| Compound | Space group | System | Functional | Remark | Result |
|---|---|---|---|---|---|
| amorphous 4:1:1 indium-gallium-zinc oxide | - | O atom (of a hydroxyl; neighbours Ga at 1.98 Å (which has 4 O), Zn at 2.05 Å (4 O), In at 2.23 Å (6 O); H at 1.023 Å; 1.02 Å from the defect) at interstitial H (charge +1; as a hydroxyl; nearest metals Zn at 2.4 Å, Ga at 2.5 Å, In at 2.6 Å, In at 2.8 Å and In at 2.9 Å) | LAK ΔSCF on r2SCAN geometries | a learned potential made the glass; without the cell's charged background, about 0.2 eV higher per unit of positive charge | core-level O 1s binding-energy shift (relative to its element's mean in the defect-free film) 2.29 eV |
| amorphous InGaZnO4 capped with amorphous Al2O3 | - | O atom (bonded to 1 H at 0.98 Å, 1 Ga at 1.92 Å and 2 In at 2.23 to 2.47 Å; bonded to the added H; 5.8 Å into the amorphous InGaZnO4 from the interface) at C on O's site with added H (charge +7; 4.6 Å into the amorphous InGaZnO4 from the interface) in a stack | HSE06 ΔSCF | atoms' shifts narrowly missed their lab check; one small model of the interface; includes a wider rearrangement of the stack; an unsure alignment; atoms move off their sites | core-level O 1s binding-energy shift (relative to the mean line inside the amorphous InGaZnO4 without the defect) 2.59 eV |
| amorphous 3:1:1 indium-gallium-zinc oxide | - | O atom (neighbours In at 2.03 Å (which has 5 O), In at 2.04 Å (5 O), In at 2.16 Å (6 O); 3.88 Å from the defect) at an O vacancy (charge 0; the missing O was bonded to 1 In and 2 Ga; nearest metals In at 1.4 Å, Ga at 1.8 Å, Ga at 2.3 Å, In at 3.5 Å and In at 3.5 Å) | LAK ΔSCF on r2SCAN geometries | not checked against measurements; a learned potential made the glass; it may ionize in a larger cell | core-level O 1s binding-energy shift (relative to its element's mean in the defect-free film) -0.63 eV |
| amorphous In-Ga mixed oxide with a molar In-to-Ga ratio of 1:1 | - | O atom (neighbours Ga at 1.83 Å (which has 4 O), Ga at 1.92 Å (4 O), Ga at 1.96 Å (3 O); 3.3 Å from the defect) at an O vacancy (charge 0; the missing O was bonded to 3 In and 1 Ga; nearest metals Ga at 1.6 Å, In at 2.1 Å, In at 2.6 Å, In at 2.6 Å and Ga at 3.6 Å) | r2SCAN ΔSCF | not checked against measurements; a learned potential made the glass | core-level O 1s binding-energy shift (relative to its element's mean in the defect-free film) 0.80 eV |
| bare AlN(10-10) | - | O atom (bonded to C, and to Al of the surface; O-C 1.30 Å, O-surface Al 1.90 Å) of intact adsorbed CoCp(CO)2, coverage 1.08 per nm² | HSE06 ΔSCF on r2SCAN+rVV10 geometries | not checked against measurements | core-level O 1s binding-energy shift (relative to O bonded to C in gaseous CoCp(CO)2) -2.06 eV |
| amorphous In-Ga mixed oxide with a molar In-to-Ga ratio of 1:2 | - | O atom (neighbours Ga at 1.83 Å (which has 4 O), Ga at 1.93 Å (4 O), Ga at 1.94 Å (5 O)), defect-free, quenched sample 6 | LAK ΔSCF on r2SCAN geometries | not checked against measurements; a learned potential made the glass | core-level O 1s binding-energy shift (relative to its element's mean in the defect-free film) 0.66 eV |
| hafnon (hafnium silicate) | - | P_Si-Vac_Hf complex, charge -1, atom: O with 1 O at 1.49 Å and 1 Si at 1.70 Å, 1.9 Å from the defect | r2SCAN ΔSCF | such values missed their lab check; less sure, as charge may have moved towards the hole | core-level O 1s binding-energy shift (relative to the perfect crystal) 1.54 eV; final-state (screening) part of the O 1s shift (relative to the perfect crystal) -0.22 eV |
| amorphous In-Ga mixed oxide with a molar In-to-Ga ratio of 2:1 | - | O atom (of a hydroxyl; neighbours Ga at 1.95 Å (which has 4 O), In at 2.33 Å (6 O), In at 2.34 Å (6 O); H at 0.978 Å; 0.98 Å from the defect) at an O vacancy holding two H (charge +2; as one H on metal and a hydroxyl; the missing O was bonded to 4 In; nearest metals In at 2.1 Å, In at 2.2 Å, In at 2.5 Å, In at 2.6 Å and Ga at 3.6 Å) | HSE06 ΔSCF on r2SCAN geometries | a learned potential made the glass; without the cell's charged background, about 0.2 eV higher per unit of positive charge | core-level O 1s binding-energy shift (relative to its element's mean in the defect-free film) 1.91 eV |
| amorphous In3GaZn2O8 capped with amorphous Al2O3 | - | O atom (bonded to 1 H at 0.98 Å, 2 In at 2.11 to 2.26 Å and 1 Zn at 2.18 Å; bonded to the added H; 6.2 Å into the amorphous In3GaZn2O8 from the interface) at an O vacancy with added 2 H (charge +4; 6.8 Å into the amorphous In3GaZn2O8 from the interface) in a stack | PBEsol ΔSCF on HSE06 geometries | atoms' shifts narrowly missed their lab check; one small model of the interface; includes a wider rearrangement of the stack; an unsure alignment; the passivant doesn't stay bonded at the defect; the defect has rebonded away from its first site | core-level O 1s binding-energy shift (relative to the mean line inside the amorphous In3GaZn2O8 without the defect) 2.03 eV; initial-state part of the O 1s shift (relative to the mean line inside the amorphous In3GaZn2O8 without the defect) 1.50 eV; final-state (screening) part of the O 1s shift (relative to the mean line inside the amorphous In3GaZn2O8 without the defect) 0.53 eV |
| hydroxylated hexagonal La2O3(0001), with 10.0 OH per nm² | - | surface O atom (bonded to 2 La, and to Ta of the adsorbate; level with the adsorbate-free surface's top heavy atom) beside the adsorbed product of the step O-H* + O-Ta(NMe2)4* → (O)2Ta(NMe2)3* + HNMe2 (earlier: Ta(NMe2)5 binds at O-H and loses NMe2 as HNMe2), coverage 0.83 per nm² | r2SCAN ΔSCF on r2SCAN+rVV10 geometries | its lab check passed, but had no case like this; one of several forms of this termination; the surface is metastable, as it has a lower form; the substrate's O line converged slowly; the product may have lower forms; a little less sure, as it converged slowly | core-level O 1s binding-energy shift (relative to the substrate's own line) 0.62 eV; final-state (screening) part of the O 1s shift (relative to the substrate's own line) 0.16 eV |
| β-gallium(III) oxide | C2/m, no. 12 | Li_Ga-H_i complex, charge -1, on the Ga site with 4 O at 1.84 to 1.87 Å, atom: O with 2 Ga at 1.78 to 1.84 Å and 1 Li at 1.82 Å, 1.8 Å from the defect | r2SCAN ΔSCF | such values missed their lab check | core-level O 1s binding-energy shift (relative to the same site in the perfect crystal) -1.68 eV; core-level O 1s binding-energy shift (relative to the mean over O's sites in the perfect crystal) -1.55 eV; initial-state part of the O 1s shift (relative to the same site in the perfect crystal) -1.78 eV; final-state (screening) part of the O 1s shift (relative to the same site in the perfect crystal) 0.10 eV |
| amorphous SiO2 capped with amorphous Al2O3 | - | O atom (bonded to 3 Al at 1.71 to 1.87 Å; 1.8 Å from the defect's centre; 1.5 Å into the amorphous Al2O3 from the interface) at an O vacancy with added 2 H (charge 0; 2.2 Å into the amorphous Al2O3 from the interface) in a stack | PBEsol ΔSCF on HSE06 geometries | atoms' shifts narrowly missed their lab check; one small model of the interface | core-level O 1s binding-energy shift (relative to the mean line inside the amorphous Al2O3 without the defect) -0.19 eV; initial-state part of the O 1s shift (relative to the mean line inside the amorphous Al2O3 without the defect) -0.28 eV; final-state (screening) part of the O 1s shift (relative to the mean line inside the amorphous Al2O3 without the defect) 0.09 eV |
| GaN with SiO2 films on its polar faces | - | O atom (bonded to 2 Si at 1.56 to 1.66 Å with an angle of 168°; 2.4 Å from the defect's centre; 3.2 Å into the amorphous SiO2 from the interface at the Ga face (0001) of GaN) at an O vacancy (charge +2; 2.5 Å into the amorphous SiO2 from the interface at the Ga face (0001) of GaN) in a stack | PBEsol ΔSCF on HSE06 geometries | atoms' shifts narrowly missed their lab check; one small model of the interface; a bond of the stack has broken; this charge may be bound only by the small cell | core-level O 1s binding-energy shift (relative to the mean line inside the amorphous SiO2 without the defect) 1.93 eV; initial-state part of the O 1s shift (relative to the mean line inside the amorphous SiO2 without the defect) 2.24 eV; final-state (screening) part of the O 1s shift (relative to the mean line inside the amorphous SiO2 without the defect) -0.31 eV |
| amorphous 2:1:3 indium-gallium-zinc oxide | - | O atom (neighbours Ga at 1.89 Å (which has 4 O), Zn at 2.07 Å (5 O), Zn at 2.09 Å (4 O), In at 2.20 Å (6 O)), defect-free, quenched sample 5 | LAK ΔSCF on r2SCAN geometries | not checked against measurements; a learned potential made the glass | core-level O 1s binding-energy shift (relative to its element's mean in the defect-free film) -0.12 eV |
| amorphous InGaZn4O7 capped with amorphous Al2O3 | - | O atom (bonded to 3 Al at 1.76 to 1.80 Å; 1.9 Å into the amorphous Al2O3 from the interface) in a stack | HSE06 ΔSCF | atoms' shifts narrowly missed their lab check; one small model of the interface | core-level O 1s binding-energy shift (relative to the mean line inside the amorphous Al2O3) 0.85 eV |
| Si(001) with an overlayer of SiO2 (model 2) | - | O atom (bonded to 2 Si at 1.62 Å with an angle of 124°; 3.3 Å from the defect's centre; 5.0 Å into the amorphous SiO2 from the other interface) at an O vacancy (charge 0; 5.2 Å into the amorphous SiO2 from the interface) in a stack | PBEsol ΔSCF on HSE06 geometries | atoms' shifts narrowly missed their lab check; one small model of the interface | core-level O 1s binding-energy shift (relative to the same atom without the defect) 0.05 eV; initial-state part of the O 1s shift (relative to the same atom without the defect) 0.10 eV; final-state (screening) part of the O 1s shift (relative to the same atom without the defect) -0.05 eV |
| H-terminated Si(100)-(2×1) (one H per dimer atom) | - | O atom (in C5H6F3O2; bonded to H and C; donating an H bond to O) of reacted trifluoroacetylacetone (enol) (turned into C5H6F3O2 (with H from the slab, on Si)), coverage 0.85 per nm² | HSE06 ΔSCF on r2SCAN+rVV10 geometries | not checked against measurements; other products may be lower | core-level O 1s binding-energy shift (relative to O bonded to H and C in gaseous Htfac) -1.97 eV |
| amorphous In-Zn mixed oxide with a molar In-to-Zn ratio of 5:1 | - | O atom (neighbours In at 2.10 Å (which has 6 O), In at 2.15 Å (5 O), In at 2.29 Å (5 O), In at 2.42 Å (6 O)), defect-free, quenched sample 5 | HSE06 ΔSCF on r2SCAN geometries | not checked against measurements; a learned potential made the glass | core-level O 1s binding-energy shift (relative to its element's mean in the defect-free film) 0.22 eV |
| amorphous Ga-Zn mixed oxide with a molar Ga-to-Zn ratio of 1:2 | - | O atom (of a hydroxyl; neighbours Ga at 1.88 Å (which has 4 O), Zn at 1.98 Å (4 O); H at 1.037 Å; 1.04 Å from the defect) at interstitial H (charge +1; as a hydroxyl; nearest metals Ga at 2.3 Å, Zn at 2.4 Å, Ga at 2.4 Å, Ga at 2.6 Å and Zn at 2.7 Å) | LAK ΔSCF on r2SCAN geometries | a learned potential made the glass; without the cell's charged background, about 0.2 eV higher per unit of positive charge | core-level O 1s binding-energy shift (relative to its element's mean in the defect-free film) 1.37 eV |
| amorphous Ga-Zn mixed oxide with a molar Ga-to-Zn ratio of 2:1 | - | O atom (neighbours Ga at 1.89 Å (which has 4 O), Ga at 1.95 Å (5 O), Zn at 2.08 Å (4 O), Ga at 2.09 Å (4 O); 3.67 Å from the defect) at an O vacancy holding two H (charge 0; as two H on metals; the missing O was bonded to 2 Ga and 2 Zn; nearest metals Zn at 1.7 Å, Ga at 2.0 Å, Ga at 2.2 Å, Zn at 2.4 Å and Zn at 3.5 Å) | LAK ΔSCF on r2SCAN geometries | not checked against measurements; a learned potential made the glass | core-level O 1s binding-energy shift (relative to its element's mean in the defect-free film) 0.26 eV |
| Ru(0001) surface with a 1/4 ML p(2×2) oxygen adlayer in hcp hollow sites | - | O atom (bonded to H and C; donating an H bond to O) of intact adsorbed 2,2,6,6-tetramethyl-3,5-heptanedione (enol), coverage 0.57 per nm² | RPBE ΔSCF on r2SCAN+rVV10 geometries | not checked against measurements | core-level O 1s binding-energy shift (relative to O bonded to H and C in gaseous Hthd, after adding the adsorbate-free surface's work function) -0.52 eV |
| amorphous 1:4:1 indium-gallium-zinc oxide | - | O atom (of a hydroxyl; neighbours Ga at 1.98 Å (which has 5 O), In at 2.29 Å (6 O); H at 0.966 Å; 0.97 Å from the defect) at interstitial H (charge -1; as a hydroxyl; nearest metals Ga at 2.4 Å, Ga at 2.4 Å, Ga at 2.5 Å, In at 2.6 Å and Ga at 2.8 Å) | LAK ΔSCF on r2SCAN geometries | a learned potential made the glass; metals trap two of the electrons, and in HSE06 such forms are almost never as stable as charge +1; includes a lasting rearrangement of the glass; without the cell's charged background, about 0.2 eV higher per unit of positive charge | core-level O 1s binding-energy shift (relative to its element's mean in the defect-free film) 0.86 eV |
| amorphous 3:2:1 indium-gallium-zinc oxide | - | O atom (neighbours Ga at 1.86 Å (which has 4 O), Ga at 1.94 Å (5 O), Zn at 2.05 Å (5 O), In at 2.36 Å (6 O); 2.26 Å from the defect) at an O vacancy (charge +2; the missing O was bonded to 1 In, 2 Ga and 1 Zn; nearest metals In at 2.3 Å, Ga at 2.3 Å, Ga at 2.4 Å, Zn at 2.9 Å and Ga at 3.0 Å) | r2SCAN ΔSCF | not checked against measurements; a learned potential made the glass; without the cell's charged background, about 0.2 eV higher per unit of positive charge | core-level O 1s binding-energy shift (relative to its element's mean in the defect-free film) 0.59 eV |
| HfO2 on indium-terminated (001) InAs | - | O atom (bonded to 1 Si at 1.68 Å and 2 Hf at 2.15 to 2.40 Å; bonded to the added Si; 1.3 Å into the amorphous HfO2 from the interface) at an In dangling bond (backed by two As and one O) with Si in place of the In (charge +1; spin moment 1 μB; 0.1 Å into the InAs from the interface) in a stack | HSE06 ΔSCF | atoms' shifts narrowly missed their lab check; one small model of the interface; the mean of any spin-split line | core-level O 1s binding-energy shift (relative to the same atom without the defect) 1.39 eV |
| Hf0.5Zr0.5O2/SiO2 (IL)/Si(001) | - | O atom (bonded to 1 Si at 1.59 Å and 1 Zr at 1.98 Å with an angle of 170°; 2.4 Å from the defect's centre; 0.1 Å into the amorphous SiO2 from the SiO2/Hf0.5Zr0.5O2 interface nearest the channel's lower face) at interstitial H (charge -1; 1.6 Å into the amorphous Hf0.5Zr0.5O2 from the SiO2/Hf0.5Zr0.5O2 interface nearest the channel's lower face) in a stack | HSE06 ΔSCF | atoms' shifts narrowly missed their lab check; one small model of the interface; includes a wider rearrangement of the stack | core-level O 1s binding-energy shift (relative to the same atom without the defect) -0.32 eV |
| Si0.75Ge0.25(110)/SiO2 heterostructure with the Si0.75Ge0.25 epitaxially strained to Si | - | O atom (bonded to 1 H at 0.97 Å and 2 Si at 1.74 to 1.87 Å; bonded to the added H; 1.0 Å into the amorphous SiO2 from the interface) at interstitial H (charge +1; 1.2 Å into the amorphous SiO2 from the interface) in a stack | r2SCAN ΔSCF on HSE06 geometries | atoms' shifts narrowly missed their lab check; one small model of the interface | core-level O 1s binding-energy shift (relative to the mean line inside the amorphous SiO2 without the defect) 2.26 eV |
| zircon (ZrSiO4) | - | La_Zr-P_Si complex, charge -2, atom: O with 1 P at 1.57 Å, 1 Zr at 2.25 Å and 1 La at 2.35 Å, 1.5 Å from the defect | r2SCAN ΔSCF | such values missed their lab check | core-level O 1s binding-energy shift (relative to the perfect crystal) -0.46 eV; initial-state part of the O 1s shift (relative to the perfect crystal) -0.42 eV; final-state (screening) part of the O 1s shift (relative to the perfect crystal) -0.04 eV |
| MgO (magnesium oxide) | - | Rh_Mg, charge +1, atom: O with 1 Rh at 2.08 Å and 5 Mg at 2.12 to 2.15 Å, 2.1 Å from the defect | r2SCAN ΔSCF | such values missed their lab check | core-level O 1s binding-energy shift (relative to the perfect crystal) 0.80 eV; initial-state part of the O 1s shift (relative to the perfect crystal) 1.27 eV; final-state (screening) part of the O 1s shift (relative to the perfect crystal) -0.47 eV |
| TiN(111)–orthorhombic Hf0.5Zr0.5O2–TiN(111) sandwich structure with its oxygen content raised by 5.6 atoms/nm² | - | O atom (bonded to 1 Si at 1.65 Å, 1 Zr at 2.11 Å and 1 Hf at 2.12 Å; bonded to the added Si; 3.8 Å into the orthorhombic Hf0.5Zr0.5O2 from the electrode's outer plane that the polarization points away from) at Si on Zr's site (3.2 Å into the orthorhombic Hf0.5Zr0.5O2 from the electrode's outer plane that the polarization points away from) in a stack | r2SCAN ΔSCF | atoms' shifts narrowly missed their lab check; one small model of the interface; the oxide has a head-to-head domain wall | core-level O 1s binding-energy shift (relative to the same atom without the defect) 1.13 eV |
| HfO2/SiO2/Si0.75Ge0.25(001) (channel strained to Si) | - | O atom (bonded to 2 Si at 1.63 to 1.65 Å with an angle of 137°; 2.5 Å from the defect's centre; at the Si0.75Ge0.25/SiO2 interface at the channel's lower face) at interstitial H (charge -1; 1.3 Å into the amorphous SiO2 from the Si0.75Ge0.25/SiO2 interface at the channel's lower face) in a stack | r2SCAN ΔSCF on HSE06 geometries | atoms' shifts narrowly missed their lab check; one small model of the interface; the alloy is an ordered stand-in | core-level O 1s binding-energy shift (relative to the same atom without the defect) -0.44 eV |
| HfZrO4 | Pc | Al on Hf's site next to W on Hf's site, polar orthorhombic phase, Hf and Zr in alternate (001) planes, charge +1, atom: O with 1 Al at 2.05 Å, 2 Zr at 2.17 to 2.43 Å and 1 W at 2.19 Å, 2.1 Å from the defect | PBEsol ΔSCF on r2SCAN geometries | such values missed their lab check | core-level O 1s binding-energy shift (relative to the same site in the perfect crystal) -0.03 eV; core-level O 1s binding-energy shift (relative to the mean over O's sites in the perfect crystal) 0.20 eV |
| N-incorporated SiO2 on the polar surfaces of 4H-SiC | - | O atom (bonded to 2 Si at 1.63 Å with an angle of 122°; 4.3 Å from the defect's centre; 3.1 Å into the amorphous SiO2 from the interface at the Si face (0001) of 4H-SiC) at an O vacancy (charge 0; 5.4 Å into the amorphous SiO2 from the interface at the C face (000-1) of 4H-SiC) in a stack | HSE06 ΔSCF | atoms' shifts narrowly missed their lab check; one small model of the interface | core-level O 1s binding-energy shift (relative to the mean line inside the amorphous SiO2 without the defect) -0.84 eV |